DFT results

r²SCAN+rVV10 gives the band of the antisymmetric Si-O stretch of O bonded to two Si (the higher in wavenumber of 2 such; one mode per cell) at the reacting site after the step O-H* + O-SiH3* → (O)2SiH2* + H2 (earlier: SiH3(NiPr2) binds at O-H and loses NiPr2 as HNiPr2) on amorphous SiO2 with 4.1 OH per nm² (1.5 nm² cell) (remark: not checked against measurements; one small patch, and a learned potential made the glass; the product may have lower forms) an integrated IR absorption intensity per cell, polarised along the surface normal of 150 km/mol.

LAK on r²SCAN geometries predicts that an O atom (bonded to 3 In and 1 Ga; 3.33 Å from the defect) at an O vacancy holding one H (charge +1; as H on metal; the missing O was bonded to 3 In and 1 Ga; nearest metals In at 1.9 Å, In at 2.2 Å, In at 2.6 Å, Ga at 2.7 Å and In at 3.8 Å) in a-InGaZnO (In:Ga:Zn = 3:2:1) (remark: such values missed their lab check; a learned potential made the glass) has a ¹⁷O C_Q of 1.77 MHz.

TASK gives an interstitial H atom close to the interface of HfO2/SiO2 with Si0.75Ge0.25(001) pseudomorphically strained to Si (0.7 Å into the amorphous SiO2 from interface 4, the lower (001) face of Si0.75Ge0.25 against SiO2, bonded to 1 O at charge +1, bonded to 1 Si at charge -1) (remark: one site in one model; a metastable level in HSE06; the defect moves or rebonds away from this site; its depth differs with its charge; the same calculation in HSE06 missed its lab check) a (+1/0) charge transition level above the VBM of Si0.75Ge0.25 of 0.61 eV.

ωB97M-V/SMD//B3LYP-D4 with no outer waters predicts that aqueous [CrCl(H2O)4]⁺ (square pyramidal, quintet) has a HOMO energy of -8.602 eV, an energy of the lowest unoccupied molecular orbital (which may be diffuse) of 0.298 eV, a solvation energy from a continuum solvent model of -365.4 kJ mol⁻¹ and a dipole moment μ about the centre of mass of 12.69 D.

PBE0-D3(BJ)/SMD//B3LYP-D4 gives the cleavage of the Ge–F bond of [GeF4-F]⁻ by OH⁻ in water (microsolvated by 3 extra waters, 1 mol/L etchant, associative route) (remark: this method missed its lab check; the change with temperature is unreliable; continuum solvation is poor at so high a charge) a base-10 logarithm of the per-bond Eyring rate in s⁻¹ at 80 °C and an etchant concentration of 1 mol L⁻¹ of 4.2.

ωB97M-V//ωB97X-D3(BJ) gives the gas-phase dissociation TaCl4(NHtBu)⁻ → TaCl4 + NHtBu⁻ (remark: not checked against measurements) a reaction energy for dissociation at 0 K of 4.95 eV.

DFT-r2SCAN gives the Σ53 (6-41)[11-2] symmetric tilt grain boundary in diamond-cubic Si (remark: may depend on the cell's size) a largest interstitial site radius, taken to the nearest atomic centre rather than the atom's surface of 2.73 Å.

DFT-r2SCAN gives wurtzite AlN with Sc on 25% of the cation sites ((0001) film at -2% biaxial strain, one quasi-random Al36Sc12N48 cell) (remark: the same calculation in r2SCAN+rVV10 missed its lab check) a high-frequency dielectric constant perpendicular to the c axis of 4.75 and an ε∞ parallel to c of 4.96.

a collision-limit estimate on r²SCAN-D4//PBE0-D3(BJ) gives the gas-phase reaction [Sn(NMe2)2]2 → 2 Sn(NMe2)2 (remark: not checked against measurements) an upper bound on log10(k∞/s⁻¹) at 200 °C of 6.7, an upper bound on log10(k∞/s⁻¹) at 300 °C of 9.0 and an upper bound on log10(k∞/s⁻¹) at 400 °C of 10.6.

r²SCAN+rVV10 gives the etch step (*Ge)2(*GeH)SiH + H(g) → (*Ge)(*GeH)SiH2 + *Ge• (H• breaking the Si-Ge back bond, from the Si side) on Si0.5Ge0.5(100)-(2×1):H (one H per dimer atom) (at a site with one Si that starts bonded to H at 1.49, Ge at 2.38, Ge at 2.39 and Ge at 2.45 Å, whose 2.39 Å bond breaks, 1.22 nm² cell) (remark: one random arrangement of the alloy) a length of the newly formed Si–H bond in the product of 1.50 Å.

r²SCAN+rVV10 on rescaled r²SCAN geometries gives the V_Cu–P complex in CuAl2 (No. 140) (P with 2 Cu and 8 Al neighbors, including Cu vacancy formation, chemical potentials from gaseous P2 for P and the pure element for Cu) (remark: not checked against measurements) a solution energy without ZPE correction of -0.14 eV and a heat of solution with the ZPE correction calculated in r2SCAN of -0.12 eV.

DFT-HSE06 predicts that interstitial H next to interstitial H in wurtzite AlN (P63mc) (charge -1, spin 1/2, about C3v symmetry, nucleus: Al with 4 N at 1.88 to 1.89 Å, 3.83 Å from the atom with the most spin, mean of 3 alike) (remark: this charge is never the stable one; the isotropic part lacks core polarization) has a principal ²⁷Al hyperfine coupling of smallest magnitude of 2.13 MHz, a principal ²⁷Al hyperfine coupling of second-largest magnitude of 2.35 MHz and a principal ²⁷Al hyperfine coupling of largest magnitude of 3.87 MHz.

RPBE ΔSCF on r²SCAN+rVV10 geometries gives a surface Mo atom (bonded to H and 10 Mo, and to C and Mo of the adsorbate; 0.1 Å above the adsorbate-free surface's top heavy atom; one of 2 alike) beside reacted Mo(C6H6)2 (split into C12H11Mo (on Mo) and H (on Mo)) on clean Mo(110) (0.89 nm⁻² coverage) (remark: its lab check passed, but had no case like this; other products may be lower) a Mo 3d5/2 BE (vs. EF, one-point calibration to experiment) of 227.78 eV and a ΔBE(Mo 3d5/2) vs. the substrate peak of -0.11 eV.

r²SCAN+rVV10 predicts that a free-standing (-111) film of 6 cation layers cut from monoclinic (P21/c) Hf0.5Zr0.5O2 (Hf and Zr in alternate planes, bare, doped with 1 La for Hf and 1 interstitial H per 44 Å² cell, dopants in the outermost cation layer) (remark: not checked against measurements) has an E_sol vs. La2O3 (hexagonal, consumed), H2O (consumed) and HfO2 (monoclinic, released) of -1.864 eV per La and a change in E_vac(dopant side) − E_vac(far side) due to doping of -1.28 eV.

rev-vdW-DF2//r²SCAN+rVV10 gives the reaction Hf(NMe2)4 → HfC8H24N4(H)* (in which the surface's O-H bond parts, with what it took from the surface in brackets; Hf(NMe2)4 = tetrakis(dimethylamido)hafnium) at a full inhibitor layer of 1,3-dimethylimidazol-2-ylidene (bound by IMe + H* → C5H9N2*; 0.8 per nm²) on amorphous HfO2 surface bearing 6.7 OH groups per nm² (surface cell area 1.19 nm²) (remark: not checked against measurements; one patch of a glass that a learned potential made) a saddle-point energy relative to the isolated reactants of -1.11 eV and a transition-state destabilization by the inhibitor (positive if raised), inhibited minus uninhibited surface at their respective best sites of 0.77 eV.

HSE06 on r²SCAN geometries gives a Zn atom (neighbours O at 1.90, 1.92, 1.93 and 1.94 Å; nearest metal Zn at 2.89 Å; 4.36 Å from the defect) at an O vacancy holding two H (charge +1; as two H on metals; the missing O was bonded to 4 Zn; nearest metals Zn at 1.8 Å, Zn at 2.1 Å, Zn at 2.5 Å, Zn at 2.8 Å and Ga at 3.4 Å) in a-InGaZnO (In:Ga:Zn = 1:3:6) (remark: a learned potential made the glass; the structure isn't a minimum in HSE06; this form is never the stable one in HSE06) a s-projected atomic spin population (PAW sphere) of -0.016 electrons, a l = 1 projected spin population in the atom's PAW augmentation sphere of 0.009 electrons and a local d spin magnetization in the PAW sphere of 0.084 electrons.

HISS gives a Ni_Ge center in diamond-cubic Ge (net spin moment: 2 μB for charge 0, 1 μB for charge -1) (remark: the spin is unsure) a generalised configuration coordinate offset ΔQ between the 0 and -1 charge states of 2.69 amu^½ Å and a maximum atomic displacement between charge states 0 and -1 of 0.12 Å.

RPBE//r²SCAN+rVV10 gives the reaction InCH3(g) + H* → InH(CH3)* (insertion in a surface bond) at a surface P atom on H-covered InP(001)-2×2 (one H on each dimer, 1.39 nm² cell) (remark: not checked against measurements) an adsorption energy of the reactant before it reacts (negative values mean binding) of -0.01 eV and an E(product) − E(separated reactants) of -0.38 eV.

DFT-PBEsol gives zinc-blende-type AlN alloyed with Ca and Ta at cation fractions of 16.7% and 8.33%, respectively (relaxed lattice parameters and positions (zero stress), one Al36Ca8Ta4N48 SQS, no configurational averaging) (remark: not checked against measurements) a lattice constant a of 4.544 Å.

DFT-HSE06 predicts that the Vac_In–N_O pair in InGaZnO4 (No. 10) (cation-ordered structure, lowest-energy configuration for each charge state) (remark: the supercell may bias an open shell's anisotropy; not checked against measurements) has a hydrostatic strain-induced shift in formation energy for charge state q = 0 at ΔV/V = -1.5% of 127 meV, a hydrostatic strain-induced shift in formation energy for charge state q = 0 at ΔV/V = +1.5% of -160 meV, a change in defect formation energy at -2% biaxial strain in the (001) plane for charge state 0 of -307 meV, a change in defect formation energy at +2% biaxial strain in the (001) plane for charge state 0 of 86 meV, a change in defect formation energy at -1% strain under uniaxial stress along [100], charge state 0 of -19 meV and a change in defect formation energy at +1% strain under uniaxial stress along [100], charge state 0 of 6 meV.

harmonic transition-state theory on r²SCAN+rVV10//rev-vdW-DF2 gives the reaction Ru(C2H5)Cp(CO)2* → Ru(C2H4)Cp(CO)2* + H* on Ru(0001) precovered with 10.1 O per nm² (1.59 nm² cell) (remark: the same calculation in rev-vdW-DF2 missed its lab check on clean surfaces' barriers; any barrier to entering the layer is left out; may be too fast, as any rise to the separated fragments isn't counted) a log10 of the probability of reaction per impinging gas molecule at 300 °C, provided the layer does not block it of -0.2.

DD-PBE0 on r²SCAN geometries gives an K atom dissolved interstitially in amorphous ZrSiO4 (q = +1, midgap Fermi level, mean over the most stable site in each supercell) (remark: not checked against measurements; a learned potential made the glass) a solution energy relative to a free K atom of -4.00 eV.

ωB97X-D3(BJ) predicts that gaseous Ni(CO)3(SMe2) (name: tricarbonyl(dimethyl sulfide)nickel) has a ZPE of 2.779 eV.

LAK + Boltzmann transport with a constant relaxation time gives NiRhP (No. 189) (geometry optimized at the r²SCAN level) (remark: the same calculation in r2SCAN missed its lab check on Hall coefficients for a constant mean free path; the mean Hall coefficient's sign depends on the scattering that is assumed) an initial slope dρ_H/dB of the ordinary Hall resistivity for B ∥ a at 295 K (negative if electron-like) of 1.53 ×10⁻¹⁰ m³/C, an ordinary part of the weak-field Hall coefficient at 295 K for H//c (RH < 0 if electron-like) of -3.11 ×10⁻¹⁰ m³/C and an ordinary Hall effect (OHE) coefficient averaged over orientations at 295 K (weak field, negative for electrons) of -0.021 ×10⁻¹⁰ m³/C.